When the Rh(111) surface reaction step Al(CH₃)₃Cl(s) + Rh(PF₃)₂(s) → Rh(CH₃)(PF₃)₂(s) + Al(CH₃)₂Cl(s), with (s) denoting an adsorbed surface species is calculated with harmonic transition-state theory on optB88-vdW//rev-vdW-DF2 (remark: the same calculation in rev-vdW-DF2 missed its lab check on barriers; a pose with a barely broken bond is lower; a lower path, on which other bonds change too, may exist; only an estimate, as no saddle converged), the log10 of the forward rate constant in s⁻¹ (200 °C, per site at unit coverages) is 7.3, the log10 of the forward rate constant in s⁻¹ (300 °C, per site at unit coverages) is 8.0 and the log10 of the forward rate constant in s⁻¹ (400 °C, per site at unit coverages) is 8.5.

We ran r²SCAN+rVV10 on rescaled rev-vdW-DF2 geometries on the Ga_W defect 5.1 Å beneath the Si-terminated surface of tetragonal WSi₂(112) (remark: the same calculation in rev-vdW-DF2 missed its lab check on pure metals) and found that its substitution energy (Ga taken from gaseous GaH3 minus 3/2 H2, W returned to solid W) is 1.96 eV.

When CH₃CHO(ads) → CH₂CHO(ads) + H(ads) on the Mo(110) surface is calculated with RPBE//rev-vdW-DF2, the activation barrier from the adsorbed reactant is 0.45 eV and the energy of the transition state relative to the gas-phase reactant is -0.69 eV.

When the reaction Ir(acac)(CO)2* + O* → Ir(CH3C(O)CC(CH3)O)(CO)2* + OH* on Ir(111) (acac: acetylacetonate) is calculated with rev-vdW-DF2 (remark: this method puts whole depositions too far uphill), the reaction energy (each species adsorbed separately) is 0.04 eV.

When SiGe (F-43m) with Sb on 1.56% of the Ge sites (3.7×10²⁰ cm⁻³) (ordered alloy, periodic array of neutral dopants, at the undoped r2SCAN lattice, no spin-orbit coupling) is calculated with TASK on r²SCAN geometries (remark: not checked against measurements), the number of free electrons per dopant is 1.

When the band of the bend of OH bonded to Si (mixed with the motion of the slab's own bonds; Si-O stretch of OH bonded to Si; 8 modes per cell) on α-cristobalite SiO₂(101) slab bearing 4.9 single silanols (≡Si-OH) per square nanometer of surface (1.6 nm² cell) is calculated with r²SCAN+rVV10 (remark: such values missed their lab check in r2SCAN+rVV10), the harmonic wavenumber (intensity-weighted mean) is 952 cm-1.

When the Co(CO)₂(OH₂)⁺ + NO + 2e⁻ channel in electron ionization of gas-phase Co(CO)₂(NO)(OH₂) is calculated with r²SCAN-D4//ωB97X-D3(BJ) (remark: not checked against measurements), the thermochemical threshold energy at 0 K is 8.99 eV.

We ran transition-state theory on HSE06-D3(BJ)//r²SCAN+rVV10 on the reaction Ru(PhEt)(Et-chd) → Ru(PhEt)* + Et-chd (Ru(PhEt)(Et-chd) = (1-ethyl-1,4-cyclohexadiene)(ethylbenzene)ruthenium) on Cu₂O(100) surface bearing 5.6 bridging OH groups per nm², representing the native oxide of copper (1.43 nm² cell, gas at 10 Pa) (remark: r2SCAN+rVV10 missed its lab check on sticking probabilities; a higher saddle may lie on the way; a lower path may exist; crowded by its periodic images; with estimated vibrations) and found that its log10 of the net rate per site in s⁻¹, ignoring competing reactions (150 °C) is -17.3, its log10 of the net rate per site in s⁻¹, ignoring competing reactions (250 °C) is -14.1, its log10 of the net rate per site in s⁻¹, ignoring competing reactions (350 °C) is -12.2 and its log10 of the net rate per site in s⁻¹, ignoring competing reactions (450 °C) is -10.9.

We ran r²SCAN-D4//PBE0-D3(BJ) on the gas-phase reaction Zn(acac)2(NHMe2) → Zn(acac)2 + HNMe2 (acac: acetylacetonato) (remark: not checked against measurements) and found that its bond dissociation enthalpy at 298 K is 53.2 kJ/mol.

When the gas-phase fragmentation of SbCl₂I⁺ to I⁺ and neutral SbCl₂ is calculated with ωB97M-V//ωB97X-D3(BJ) (remark: not checked against measurements), the dissociation energy at 0 K is 2.78 eV.

When an O atom (bonded to 2 In and 1 Ga at 1.88 to 2.19 Å) in low-density amorphous structure of InGaZnO₄ at 4.75 grams per cubic centimetre (defect-free, quenched sample 4) is calculated with r²SCAN with semicore states (remark: such values missed their lab check; a learned potential made the glass), the quadrupole coupling C_Q of ¹⁷O is 4.73 MHz.

We ran scalar-relativistic r²SCAN on an isolated system of one neutral calcium atom and one neutral chromium atom (lowest electronic state found) and found that its highest occupied orbital energy (1.1 Å apart) is -4.30 eV, its highest occupied orbital energy (1.2 Å apart) is -3.72 eV, its highest occupied orbital energy (1.3 Å apart) is -3.29 eV, its highest occupied orbital energy (1.4 Å apart) is -3.00 eV, its highest occupied orbital energy (1.5 Å apart) is -2.87 eV and its highest occupied orbital energy (1.6 Å apart) is -3.13 eV.

When Au migration by the interstitial mechanism in Ti5Si3 (P63/mcm) is calculated with r²SCAN (remark: not checked against measurements), the migration barrier (along [001]) is 0.51 eV, the upper bound on the migration barrier (in all three dimensions) is 3.56 eV, the solution energy at the highest saddle (against bulk Au) is 1.86 eV, the energy of the true interstitial above the lowest form, where it takes a host atom's site is 0.36 eV and the migration barrier as a true interstitial, never resting on a host atom's site is 0.15 eV.

When an Se atom at an interstitial site inside a suspended 1T-PtSe₂ monolayer is calculated with HSE06 (remark: the same atoms are lower as another defect; such values missed their lab check), the transition level above valence band (0/-1) is 1.52 eV, the transition level below conduction band (0/-1) is 0.46 eV and the transition level relative to the vacuum level (0/-1) is -4.62 eV.

When perovskite BaZrO3 ((001) film at -1% biaxial strain, space group I4/mcm, pseudocubic axes a ≤ b, single domain at 0 K and fixed strain) is calculated with PBEsol (remark: not checked against measurements), the permittivity between fields of ±1 MV/cm (normal to the film) is 54.2, the polarization induced by 1 MV/cm (normal to the film) is 4.71 μC/cm² and the energy density stored at 1 MV/cm (normal to the film) is 2.34 J/cm³.

When the reaction O-H* + Hf(MeCp)2Me(OMe) → O-Hf(MeCp)2Me* + MeOH (Hf(MeCp)2Me(OMe) = methoxo(methyl)bis(methylcyclopentadienyl)hafnium) at a full inhibitor layer of bis(dimethylamino)dimethylsilane (bound by SiMe2(NMe2)2 + H* → SiC4H12N* + C2H7N; 1.7 per nm²), less one molecule per cell, on amorphous HfO2 with 6.7 OH per nm² (1.19 nm² cell, gas at 10 Pa) is calculated with transition-state theory on rev-vdW-DF2//r²SCAN+rVV10 (remark: not checked against measurements; one patch of a glass that a learned potential made; with estimated vibrations), the Arrhenius activation energy of the reaction from the adsorbed state (250 °C) is 1.10 eV, the log10 of the rate constant of the reaction from the adsorbed state in s⁻¹ (250 °C) is -0.8 and the log10 of the reaction probability per collision (250 °C) is -8.8.

We ran HSE06 on r²SCAN geometries on an O atom (bonded to 1 In and 3 Zn; 3.47 Å from the defect) at interstitial H (charge +1; as a hydroxyl; nearest metals Zn at 2.4 Å, Zn at 2.6 Å, Zn at 2.6 Å, Zn at 2.6 Å and Zn at 2.7 Å) in a-In-Zn-O (cation ratio In:Zn = 1:2) (remark: such values missed their lab check; a learned potential made the glass; the structure isn't a minimum in HSE06) and found that its quadrupole coupling C_Q of ¹⁷O is -1.40 MHz.

When the etch step *ZnF + HF(g) → *ZnF-F + H (on 1 O) (HF splitting its H-F bond) on fluorinated wurtzite ZnO(0001), with 5.6 bridging F per nm² (at a site with one O that starts bonded to Zn at 1.93, Zn at 1.93, Zn at 1.93 and Zn at 1.98 Å, 1.08 nm² cell) is calculated with r²SCAN+rVV10 (remark: the polar slab has an unscreened field), the Zn-F distance at the transition state (a bond that the reaction forms) is 2.40 Å, the F-H distance at the transition state (a bond that the reaction breaks) is 1.14 Å and the lower bound on the transition state's imaginary frequency is 313 cm-1.

We ran r²SCAN+rVV10 on epitaxial Mo strained to the in-plane lattice of Al(100) (1 monolayer) and found that its work function is 5.01 eV, its shortest distance from the first layer to substrate Al is 2.73 Å, its magnitude of the top layer's Hirshfeld spin moment per atom is 0.00 μB and its top layer's d-band centre relative to the Fermi level is -0.21 eV.

We ran transition-state theory on r²SCAN+rVV10 on the reaction [C2F3O2]* + Mo(CO)6 → [C2F3O2]Mo(CO)5* + CO at a full inhibitor layer of CF3COOH (bound by CF3COOH + NH2* → C2O2F3* + NH3; 3.4 per nm²), less one molecule per cell, on a-Si₃N₄ with an areal density of 4.3 per nm² for NH₂ and 4.3 per nm² for NH (1.16 nm² cell, gas at 10 Pa) (remark: not checked against measurements; its edge-sharing tetrahedra may be unusually reactive; one patch of a glass that a learned potential made; the slab has a lower form; with estimated vibrations) and found that its log10 of the net rate per site in s⁻¹, ignoring competing reactions (150 °C) is -9.8, its log10 of the net rate per site in s⁻¹, ignoring competing reactions (250 °C) is -7.9 and its log10 of the net rate per site in s⁻¹, ignoring competing reactions (350 °C) is -6.5.

When tetrakis(dimethylamido)hafnium adsorbed on a full inhibitor layer of 1-hexyne (bound by BuCCH → C6H9* + ½ H2; 6.3 per nm²) on bare Ru(0001) (1.57 nm² cell, gas at 10 Pa) is calculated with transition-state theory on r²SCAN+rVV10 (remark: not checked against measurements; with estimated vibrations), the log10 of the equilibrium fractional coverage by the intact molecule, ignoring reactions (250 °C) is -9.9.

When a substitutional indium impurity at the tin site in rutile tin(IV) oxide (in its lowest form at each charge) is calculated with HSE06 (remark: not checked against measurements), the transition level above valence band (+1/0) is 0.28 eV, the pressure coefficient of the transition level's height above the valence band (+1/0) is -7 meV/GPa and the pressure coefficient of the transition level's depth below the conduction band (+1/0) is 62 meV/GPa.

When the reaction GaHI₂(g) + e⁻ → GaHI⁺(g) + I⁻(g) + e⁻ is calculated with B2GP-PLYP-D3(BJ)//ωB97X-D3(BJ) (remark: not checked against measurements), the thermochemical threshold energy at 0 K is 7.27 eV.

We ran HSE06 on r²SCAN geometries on an In atom (bonded to 5 O and 1 H; to 5 O without the defect; 2.05 Å from the defect) at interstitial H (charge -1; as H on metal; nearest metals Zn at 1.7 Å, In at 2.1 Å, Zn at 2.3 Å, Ga at 2.6 Å and In at 3.2 Å) in amorphous 1:1:2 indium-gallium-zinc oxide (remark: such values missed their lab check, which had only other elements; a learned potential made the glass; usually not the lowest form at this charge) and found that its quadrupole coupling C_Q of ¹¹⁵In is -246 MHz.